Simulation summary

1. PH3 precursor or reactant on an unpassivated monoclinic HfO2(001) surface, coverage 0.95 × 10¹⁴ cm⁻², molecular state: rev-vdW-DF2//r²SCAN+rVV10 (remark: not checked against measurements; the surface is metastable, as it has a lower form) ΔE_ads (negative means binding) -0.82 eV
2. H2O on the bare InAs(110) surface, coverage 0.64 × 10¹⁴ cm⁻², molecular state: ωB97M-V//r²SCAN+rVV10 (remark: the same calculation in r2SCAN+rVV10 missed its lab check) ΔE_ads (negative means binding) -0.84 eV
3. RuCp2 adsorbed on bare α-Al2O3(0001), coverage 0.73 × 10¹⁴ cm⁻², molecular state: rev-vdW-DF2//r²SCAN+rVV10 (remark: not checked against measurements) ΔE_ads (negative means binding) -1.19 eV
4. AlMe2Cl adsorbed on bare wurtzite ZnO(10-10), coverage 0.75 × 10¹⁴ cm⁻², molecular state: RPBE-D3//r²SCAN+rVV10 (remark: not checked against measurements; counts from the monomer, though the vapour can be largely dimers; at best metastable, as a reacted form is lower in r2SCAN+rVV10) ΔE_ads (negative means binding) -2.67 eV
5. Hf(NEtMe)4 adsorbed on a free monolayer of MoS2, with one top S in 16 missing, coverage 0.72 per nm², intact: HSE06-D3//r²SCAN+rVV10 (remark: not checked against measurements; the gap nearly closes, so it's sensitive to the cell and method) ΔE_ads (negative means binding) -1.37 eV
6. surface-bound Al(2,4-pentanedionate)(CH3)2 on CoAl (110), Al/Co-terminated, acac: acetylacetonate: r²SCAN+rVV10//rev-vdW-DF2 (remark: the same calculation in rev-vdW-DF2 missed its lab check; the slab's lower magnetic state isn't used) binding energy to the surface (negative if bound) -2.42 eV, reaction energy to form it from solid aluminum and gaseous CH4, H2O and H2 2.95 eV
7. HfCl4 on GaAs(110) with full OH coverage of the top Ga atoms and full H coverage of the top As atoms (one per atom), coverage 0.74 × 10¹⁴ cm⁻², molecular state: RPBE-D3//r²SCAN+rVV10 (remark: not checked against measurements; the surface is metastable, as it has a lower form; at best metastable, as a reacted form is lower in r2SCAN+rVV10) ΔE_ads (negative means binding) -1.33 eV
8. SiH4 adsorbed on OH-terminated Si(111), with one OH on each top Si atom, coverage 0.87 × 10¹⁴ cm⁻², molecular state: ωB97M-V//r²SCAN+rVV10 (remark: not checked against measurements; an idealized termination) ΔE_ads (negative means binding) -0.21 eV
9. N2 adsorbed on the Mo/N-terminated (001) surface of β-Mo2N: r²SCAN+rVV10//rev-vdW-DF2 (remark: the same calculation in rev-vdW-DF2 missed its lab check) binding energy to the surface (negative if bound) -1.52 eV, reaction energy of formation from gaseous NH3 and gaseous H2 0.47 eV
10. HfCp(NMe2)3 adsorbed on α-quartz SiO2(0001) with 9.7 geminal silanols per nm², coverage 0.70 per nm², intact: r²SCAN+rVV10 (remark: this method missed its lab check; at best metastable, as a reacted form is lower in r2SCAN+rVV10) ΔE_ads (negative means binding) -0.85 eV
11. C2H2 adsorbed on Mo(110): optB88-vdW//rev-vdW-DF2 (remark: the same calculation in rev-vdW-DF2 missed its lab check) binding energy to the surface (negative if bound) -3.98 eV, reaction energy of formation from gaseous CH4 and gaseous H2 0.45 eV
12. SiCl4 on W(110) precovered with 0.5 ML O in threefold hollow sites, (2×1) cell, coverage 0.88 × 10¹⁴ cm⁻², molecular state: vdW-DF2 (remark: not checked against measurements; at best metastable, as a reacted form is lower in r2SCAN+rVV10) ΔE_ads (negative means binding) -0.41 eV
13. Al(C2H5)F2 on the mixed aluminum/iridium-terminated IrAl (110) surface: rev-vdW-DF2 (remark: this method missed its lab check) binding energy to the surface (negative if bound) -2.12 eV, reaction energy to form it from solid aluminum and gaseous CH4, HF and H2 -3.38 eV
14. SiF3CH3 adsorbate on the silicon-terminated (111) face of TiSi2 in the C54 structure: RPBE//rev-vdW-DF2 (remark: the same calculation in rev-vdW-DF2 missed its lab check) binding energy to the surface (negative if bound) 0.11 eV, formation energy referenced to gas-phase CH4, SiH4, HF and H2 -3.26 eV
15. SiCl2 on Rh(111) with 15.9 preadsorbed Si atoms per nm², slab cell with a surface area of 1.01 nm²: rev-vdW-DF2 (remark: this method missed its lab check on clean surfaces) binding energy to the surface (negative if bound) -1.77 eV, weakening of adsorption relative to the clean surface (positive if weaker) 1.64 eV
16. CH3CH(CH3)OH adsorbate on Co(0001): rev-vdW-DF2 (remark: this method missed its lab check) binding energy to the surface (negative if bound) -0.70 eV, formation energy w.r.t. CH4(g) + H2O(g) + H2(g) 1.43 eV
17. IrCl3 on the Si-terminated IrSi(011) surface (axes b < a < c): rev-vdW-DF2 (remark: this method missed its lab check; a bond is so stretched that an adsorbate may be little more than its pieces; some starts fell apart, so it may be short-lived) binding energy to the surface (negative if bound) -4.75 eV, formation energy relative to Ir(s), HCl(g) and H2(g) -1.44 eV
18. H2O adsorbed on GaN(10-10) whose surface Ga and N atoms each bind a single F and a single H, respectively, coverage 1.01 × 10¹⁴ cm⁻², molecular state: HSE06-D3//r²SCAN+rVV10 (remark: not checked against measurements) ΔE_ads (negative means binding) -0.68 eV
19. MoF6 on an a-InGaZnO4 surface with an OH density of 6.9 nm⁻², coverage 0.86 × 10¹⁴ cm⁻², molecular state: rev-vdW-DF2//r²SCAN+rVV10 (remark: not checked against measurements; one small patch, and a learned potential made the glass; the surface is metastable, as it has a lower form; at best metastable, as a reacted form is lower in r2SCAN+rVV10; a bond of the surface opens) ΔE_ads (negative means binding) -1.78 eV
20. clean anatase TiO2(101) with adsorbed Si2H6, coverage 0.86 × 10¹⁴ cm⁻², molecular state: HSE06-D3//r²SCAN+rVV10 (remark: not checked against measurements; at best metastable, as a reacted form is lower in r2SCAN+rVV10) ΔE_ads (negative means binding) -0.73 eV
21. adsorbed CH3NC(CH3)NCH2 on Al-terminated RuAl(100): r²SCAN+rVV10//rev-vdW-DF2 (remark: the same calculation in rev-vdW-DF2 missed its lab check) binding energy to the surface (negative if bound) -3.46 eV, formation energy w.r.t. CH4(g) + NH3(g) + H2(g) 3.46 eV
22. HBr on O-terminated TiN(111), with 1 ML O in the next-layer N sites and 1/3 of the O atoms capped by H, coverage 1.08 × 10¹⁴ cm⁻², molecular state: rev-vdW-DF2 (remark: not checked against measurements; an idealized termination; at best metastable, as a reacted form is lower in r2SCAN+rVV10) ΔE_ads (negative means binding) -0.26 eV
23. CH2CCHC(CH2)OH adsorbate on a Sc/Si-terminated ScSi(010) slab (bulk axes c < a < b): r²SCAN+rVV10//rev-vdW-DF2 (remark: the same calculation in rev-vdW-DF2 missed its lab check) binding energy to the surface (negative if bound) -3.21 eV, formation energy w.r.t. CH4(g) + H2O(g) + H2(g) 5.41 eV
24. Mo(N(CH3)2)4 adsorbed on Mo/Si-terminated tetragonal MoSi2(110): r²SCAN+rVV10//rev-vdW-DF2 (remark: the same calculation in rev-vdW-DF2 missed its lab check) binding energy to the surface (negative if bound) -4.35 eV, reaction energy to form it from solid molybdenum and gaseous CH4, NH3 and H2 5.88 eV